Calculated properties

MgO2 (space group Pa-3) by Boltzmann equation in r²SCAN → share of the lattice thermal conductivity that is tunnelling between modes at 300 K by the Boltzmann equation in r2SCAN 2.30 %, ratio of the best direction's lattice thermal conductivity to the worst's at 300 K by the Boltzmann equation in r2SCAN 1.00, lattice thermal conductivity in its worst direction at 300 K by the Boltzmann equation in r2SCAN 39.42 W/(m K), mean width of the phonons, as a share of their frequency, at 300 K by the Boltzmann equation in r2SCAN 0.77 %, mean lattice thermal conductivity in r2SCAN at 300 K 39.42 W/(m K)
rhombohedral Bi₂Te₃ (space group R3̄m, no. 166) by Boltzmann equation in r²SCAN+rVV10 (remark: relaxed again to a volume 8% larger than its try's) → share of the lattice thermal conductivity that is tunnelling between modes at 300 K by the Boltzmann equation in r2SCAN 5.02 %, ratio of the best direction's lattice thermal conductivity to the worst's at 300 K by the Boltzmann equation in r2SCAN 2.96, lattice thermal conductivity in its worst direction at 300 K by the Boltzmann equation in r2SCAN 0.75 W/(m K), mean width of the phonons, as a share of their frequency, at 300 K by the Boltzmann equation in r2SCAN 2.10 %, mean lattice thermal conductivity at 300 K by the Boltzmann equation in r2SCAN 1.72 W/(m K); vs measured: thermal conductivity = 1.5 W/(m K) (298 K, approximate)
cubic Zn₂Ge₃O₈ (space group P4₃32, no. 212) by Boltzmann equation in r²SCAN → share of the lattice thermal conductivity that is tunnelling between modes at 300 K by the Boltzmann equation in r2SCAN 4.66 %, ratio of the best direction's lattice thermal conductivity to the worst's at 300 K by the Boltzmann equation in r2SCAN 1.00, lattice thermal conductivity in its worst direction at 300 K by the Boltzmann equation in r2SCAN 10.96 W/(m K), mean width of the phonons, as a share of their frequency, at 300 K by the Boltzmann equation in r2SCAN 1.44 %, mean lattice thermal conductivity at 300 K by the Boltzmann equation in r2SCAN 10.96 W/(m K)
rhombohedral AlSiTe (space group R3̄m, no. 166) by Boltzmann equation in r²SCAN+rVV10 → share of the lattice thermal conductivity that is tunnelling between modes at 300 K by the Boltzmann equation in r2SCAN 0.20 %, ratio of the best direction's lattice thermal conductivity to the worst's at 300 K by the Boltzmann equation in r2SCAN 14.33, lattice thermal conductivity in its worst direction at 300 K by the Boltzmann equation in r2SCAN 2.20 W/(m K), mean width of the phonons, as a share of their frequency, at 300 K by the Boltzmann equation in r2SCAN 0.48 %, mean lattice thermal conductivity at 300 K by the Boltzmann equation in r2SCAN 21.70 W/(m K)